HISS predicts that KHBr2 (space group R-3m) has a C13 of 8.72 GPa, a C33 of 20.52 GPa, a C44 of 1.22 GPa, a Poisson's ratio (Hill) of 0.412, a longitudinal sound velocity v_l (polycrystalline) of 2.321 km s⁻¹ and an isotropic aggregate V_S of 0.896 km s⁻¹.
HSE06@PBE predicts that Hf2PbBaO6 (space group Pmm2) has a calculated bandgap of 4.97 eV.
PBEsol+DMFT predicts that NbMn2NiO6 (space group P1) has a maximum PM-phase persistent d-shell moment of 4.810 μ_B and a largest instantaneous d-shell moment m_inst of 4.829 μ_B.
mBJ gives RbLiCuP (space group P21/m) (remark: doubtful) a directionally averaged hole effective mass (harmonic mean) of 0.459 mₑ.
DFT-HSE06 predicts that Mg2AlTaO6 (space group R3) has an average volume per atom of 10.0 Å3/atom.
DFT-r2SCAN predicts that NiNa2S2 (space group Ibam) (remark: not the ground state; doubtful) has a wavenumber of the lowest-lying optical phonon at the Brillouin zone centre (negative if imaginary) of -582.6 cm^-1.
DFT-PBEsol gives Al3CuCo2 (space group P3m1) a DOS within ~0.2 eV of E_F of 0.691 states/eV per atom, a spin polarization P close to the Fermi level of -46.21 %, a largest local spin magnetic moment μ_spin of 1.704 μ_B, an E_MCA (positive: easy axis, negative: easy plane) of 0.039 meV atom⁻¹, a K_u of 0.474 MJ/m³ and an orbital contribution to the magnetic moment of the most magnetic element of 0.086 μ_B.
DFT-PBEsol predicts that NiPt2CoFe6 (space group P4mm) (at 2.5 GPa) has a net spin moment of 1.91 μB per atom.
DFT-r2SCAN predicts that Ta2VScO8 (space group P2) (-1.5% biaxial strain in the (001) plane) has a net spin moment of 0.17 μB per atom.
DFT-PBEsol gives In5C3N (space group P6_3mc) (-1.5% biaxial strain in the (10-10) plane) an energy relative to the unstrained structure of 4.007 meV atom⁻¹ and a direction-averaged in-plane stress σ_ip (positive for tension) of -2.715 GPa.
PET-OMat-S (machine-learned potential) predicts that Tl8Al (space group I4/mmm) (remark: without LO-TO splitting) has an ω_max(Γ) of 107 cm^-1.
MACE-MPA-0 (machine-learned potential) gives Zn2BeMgSe4 (space group I-42m) an average volume per atom of 22.8 Å3/atom.